When Rb3Ca2PuO6 in C2/m is calculated with r2SCAN+U, the mean Bader basin volume (Rb) is 23.1 Å³, the mean Bader basin volume (Ca) is 12.2 Å³, the mean Bader basin volume (Pu) is 15.1 Å³ and the mean Bader basin volume (O) is 16.1 Å³.

When PdB2O4 in I-42d is calculated with r2SCAN, the mean Bader basin volume (Pd) is 17.5 Å³, the mean Bader basin volume (B) is 1.1 Å³ and the mean Bader basin volume (O) is 11.2 Å³.

When C3H10N9NaO5 in Pc is calculated with r2SCAN+rVV10, the mean Bader basin volume (Na) is 8.4 Å³, the mean Bader basin volume (C) is 6.7 Å³, the mean Bader basin volume (O) is 18.2 Å³, the mean Bader basin volume (N) is 12.9 Å³ and the mean Bader basin volume (H) is 1.8 Å³.

When Ta2Ni7 in C2/m is calculated with r2SCAN, the mean Bader basin volume (Ta) is 13.3 Å³ and the mean Bader basin volume (Ni) is 11.4 Å³.

When MnPd2Te3 in P21/m is calculated with r2SCAN+rVV10, the mean Bader basin volume (Mn) is 12.7 Å³, the mean Bader basin volume (Pd) is 18.8 Å³ and the mean Bader basin volume (Te) is 30.3 Å³.

When Ca3Pt3Si in C2/m is calculated with r2SCAN, the mean Bader basin volume (Ca) is 14.0 Å³, the mean Bader basin volume (Pt) is 32.0 Å³ and the mean Bader basin volume (Si) is 13.4 Å³.

When CrV2Se4S2 in P3m1 is calculated with r2SCAN+rVV10, the mean Bader basin volume (Cr) is 9.5 Å³, the mean Bader basin volume (V) is 9.8 Å³, the mean Bader basin volume (Se) is 26.0 Å³ and the mean Bader basin volume (S) is 24.4 Å³.

When Bi4In9Ga3S24 in Pm is calculated with r2SCAN+rVV10, the mean Bader basin volume (Bi) is 22.4 Å³, the mean Bader basin volume (In) is 15.4 Å³, the mean Bader basin volume (Ga) is 13.0 Å³ and the mean Bader basin volume (S) is 27.6 Å³.

We ran r2SCAN on Ti4Nb3Pd in Pmmm and found that its mean Bader basin volume (Ti) is 11.9 Å³, its mean Bader basin volume (Nb) is 21.6 Å³ and its mean Bader basin volume (Pd) is 22.6 Å³.

We ran r2SCAN on Hf4SiAs in P4/mcc and found that its mean Bader basin volume (Hf) is 17.8 Å³, its mean Bader basin volume (Si) is 20.5 Å³ and its mean Bader basin volume (As) is 20.9 Å³.

We ran r2SCAN+rVV10 on AgOCN in P21/m and found that its mean Bader basin volume (Ag) is 19.8 Å³, its mean Bader basin volume (C) is 5.5 Å³, its mean Bader basin volume (O) is 16.3 Å³ and its mean Bader basin volume (N) is 14.4 Å³.

We ran r2SCAN on Th(CO3)2 in C2/c and found that its mean Bader basin volume (Th) is 16.6 Å³, its mean Bader basin volume (C) is 3.1 Å³ and its mean Bader basin volume (O) is 13.9 Å³.